DFT results

GeBiSb3Te7 in P3m1, neutral vacant antimony site (VSb) (site 2 of 3), 36 atoms per supercell, pure elements as reference | PET-OMat-S (machine-learned potential) (remark: doubtful: it includes the strain energy of another functional's geometry) | defect formation enthalpy ΔHf 0.90 eV
intermetallic KNa4Ba in P-6m2, neutral vacant barium site (VBa), 36 atoms per supercell, pure elements as reference | PET-OMAD-S (machine-learned potential) | defect formation enthalpy ΔHf 0.46 eV
ordered Hf0.5Zr0.5O2 in P-4m2, neutral hafnium interstitial (Hf_i), 24 atoms per supercell, pure elements as reference | rSCAN (remark: doubtful: it includes the strain energy of another functional's geometry) | defect formation enthalpy ΔHf 3.95 eV
SiO2 (silicon(IV) oxide) in P1, neutral fluorine interstitial (F_i), supercell of 24 atoms, under oxygen-rich conditions | vdW-DF-C09 (remark: doubtful: it includes the strain energy of another functional's geometry) | defect formation enthalpy ΔHf 0.01 eV
Mg5ZnO6 in Cmmm, neutral Mg vacancy (site 1 of 3), 24-atom cell, from the pure elements | GGA-PBEsol | defect formation enthalpy ΔHf 7.85 eV
SeS (selenium monosulfide) in P2, neutral vacant sulfur site (VS) (next to 2 Se), supercell of 24 atoms, under selenium-rich conditions | PBE+D3(BJ) | defect formation enthalpy ΔHf 1.16 eV
scandium indium aluminum oxide ScInAl2O6 in R3, neutral indium antisite on the aluminum site (InAl) (site 1 of 2), 40 atoms per supercell, pure elements as reference | r²SCAN (remark: doubtful) | defect formation enthalpy ΔHf 4.42 eV
cadmium zinc oxide CdZn2O3 in P6_3mc, neutral vacant cadmium site (VCd), 36 atoms per supercell, pure elements as reference | GGA-PBEsol | defect formation enthalpy ΔHf 4.54 eV
AlPO4 (aluminum orthophosphate) in I-4, neutral copper interstitial (Cu_i), in-plane strain: -1.5% biaxial, plane: (001), cell size: 48 atoms, μi = μi(pure element) | GGA-PBEsol | defect formation enthalpy ΔHf 4.11 eV
MgPbSeTe in R3m, neutral lithium interstitial (Li_i), 28 atoms per supercell, pure elements as reference | TPSS (remark: doubtful: it includes the strain energy of another functional's geometry) | defect formation enthalpy ΔHf 0.04 eV
CuGaSTe in R3m, neutral tellurium antisite on the sulfur site (TeS), 28 atoms per supercell, pure elements as reference | GGA-PBEsol | defect formation enthalpy ΔHf 0.66 eV
Ge3Si11 in R3m, neutral vacant germanium site (VGe) (next to 3 Ge and 1 Si), supercell of 42 atoms, under germanium-rich conditions | MACE-MPA-0 (machine-learned potential) | defect formation enthalpy ΔHf 1.69 eV
lithium aluminum silicide LiAlSi in P4/nmm, neutral lithium antisite on the silicon site (LiSi), 24 atoms per supercell, pure elements as reference | GGA-PBEsol | defect formation enthalpy ΔHf 0.71 eV
scandium gallium aluminum nitride ScGa4Al3N8 in Pm, neutral vacant gallium site (VGa) (site 1 of 4), 32 atoms per supercell, pure elements as reference | r²SCAN (remark: doubtful: the cell, or its vacuum, may be too small for this result) | defect formation enthalpy ΔHf 7.28 eV
Nb2AlC MAX phase, neutral aluminum antisite on the carbon site (AlC), biaxial ε∥ = -0.75%, (0001) plane in the ordered lattice's basis, cell size 32 atoms, μi at pure-element values | GGA-PBE | defect formation enthalpy ΔHf 6.01 eV
tantalum niobium carbide Ta2NbC3 in P-3m1, neutral vacant carbon site (VC) (next to 3 Nb and 3 Ta), 24 atoms per supercell, pure elements as reference | GGA-PBEsol | defect formation enthalpy ΔHf 0.58 eV